Computed values

compound  case  functional  remark  result
dissociation of adsorbed CHNH into adsorbed CNH and H on the Hf/N-terminated HfN(100) surface  -  RPBE//rev-vdW-DF2  the program warned about an electronic state  activation energy (E$_{a}$) relative to the adsorbed reactant state 1.25 eV
dissociative attachment of a free electron to BaCl$_{2}$ (gas phase, products BaCl⁻ and Cl)  -  PBE0-D3(BJ)//ωB97X-D3(BJ)  not checked against measurements  reaction threshold energy from thermochemistry at 0 K 3.99 eV
loss of one H atom from adsorbed CH$_{3}$C(CH$_{2}$)NCHC to the surface, forming CH$_{2}$C(CH$_{2}$)NCHC* and H*, on Si-terminated NiSi$_{2}$(111)  -  harmonic transition-state theory on rev-vdW-DF2  this method missed its lab check on barriers  lg(k$_{fwd}$/s⁻¹) at 200 °C 6.4; lg(k$_{fwd}$/s⁻¹) at 300 °C 7.4; lg(k$_{fwd}$/s⁻¹) at 400 °C 8.1; log10 of the reverse rate constant in s⁻¹ at 300 °C, per site at unit coverages 5.1
bare RuAl(110)  surface Al atom (bonded to 6 Ru and 4 Al, and to Ta of the adsorbate; level with the adsorbate-free surface's top heavy atom; one of 2 alike) beside reacted TaCl5 (split into Cl4Ta (on Al and Ru) and Cl (on Al and Ru)), coverage 1.00 per nm²  r2SCAN ΔSCF on r2SCAN+rVV10 geometries  its lab check passed, but had no case like this; other products may be lower  E$_{B}$(Al 2p3/2) − E$_{B}$(substrate Al 2p3/2) 0.29 eV; initial-state contribution to the Al 2p3/2 core-level shift relative to the substrate peak 0.47 eV; relaxation contribution to the Al 2p3/2 chemical shift with respect to the substrate peak -0.18 eV